Computed values

rev-vdW-DF2 predicts that the dissociation of Al(N(CH3)2)Br* into Al(N(CH3)2)* and Br* on Al/Sc-terminated Al3Sc(111) (remark: this method puts whole depositions too far uphill) has a ΔE of reaction with adsorbates at infinite separation of 0.20 eV.
r2SCAN+rVV10 predicts that the reaction Si-O + H2 → Si-H + H-O of one molecule with one Si-O bond in a-HfSiO4 (at one 1.6 Å bond picked for a low product, with the attacked Si bonded to 4 O, and the leaving O to 2 Si at an angle of 130° to the bond, in the product) (remark: a learned potential made the glass; the attacked bond doesn't fully break) has an interatomic distance from the attacked Si center to the leaving-group O of 1.86 Å, a Si(attacked)–H(attacking, from the molecule) distance of 1.48 Å, an interatomic distance between the reacting molecule's attacking H and the migrating H of 2.74 Å and a d(O_leaving–H_transferred) of 0.99 Å.
transition-state theory on r2SCAN+rVV10 predicts that the reaction [I]* + MoCl5 → Cl* + [I]MoCl4* at a full inhibitor layer of iodoethane (bound by EtI → C2H4* + I* + ½ H2; 2.7 per nm²) on bare W(110) (1.48 nm² cell, gas at 10 Pa) (remark: not checked against measurements; the adsorbed precursor is ionized, so this holds only at about one per cell; the product can fall back, so it assumes a further step that takes 1 s; with estimated vibrations) has a log10 of the site-normalized net reaction rate in s⁻¹ at 250 °C, with competing channels neglected of -4.8, a log10 of the site-normalized net reaction rate in s⁻¹ at 400 °C, with competing channels neglected of -4.8 and a log10 of the site-normalized net reaction rate in s⁻¹ at 550 °C, with competing channels neglected of -6.6.
DFT (PBEsol) predicts that the Al adatom on a C15 Al2Ca(111) slab terminated by Ca atoms (most stable rearrangement of the surface atoms found with 1×1 periodicity) (remark: not checked against measurements; this form of the face wouldn't be stable in equilibrium) has an effective formation energy for the stoichiometric composition of the bulk at 300 °C, relative to that bulk of 1.11 eV.
scalar-relativistic Hartree-Fock gives a two-atom system of uncharged Si and Sn in free space (most stable electronic state found, E = 0 for the dissociated atoms) (remark: not checked against measurements) a two-body interaction energy at 0.7 Å separation of 479.5 eV, a two-body interaction energy at 0.8 Å separation of 291.9 eV, a two-body interaction energy at 0.9 Å separation of 179.4 eV, a two-body interaction energy at 1 Å separation of 113.5 eV, a two-body interaction energy at 1.1 Å separation of 74.15 eV and a two-body interaction energy at 1.2 Å separation of 49.73 eV.
ωB97M-V//ωB97X-D3(BJ) gives the formation of the MoOF2⁺/F⁻ ion pair in electron collisions with free MoOF3 molecules (remark: not checked against measurements) a thermodynamic threshold (T = 0 K) of 10.88 eV.
vdW-DF2 predicts that BuOH adsorbed on bare θ-TaN(0001), ending in Ta (coverage 1.12 per nm², intact) (remark: the surface is metastable, as it has a lower form; at best metastable, as a reacted form is lower in r2SCAN+rVV10) has a shortest O(adsorbate)-Ta(surface) bond length of 2.27 Å.
DFT (PBEsol) predicts that polar orthorhombic (Pca21) ZrO2 with Y on 6.25% of the cation sites, Ti on 3.12% of the cation sites and compensating vacancies on 1.56% of the O sites (stress-free, one quasi-random Zr29Y2TiO63 cell, uniform polarization reversal through the tetragonal structure) (remark: not checked against measurements) has a polarisation switching barrier of 21.4 meV per formula unit, an energy of the switched state referenced to the as-built state, dopants staying on the same sites of 0.3 meV per formula unit and a Ps along c (ΔP/2) of 48.8 μC/cm².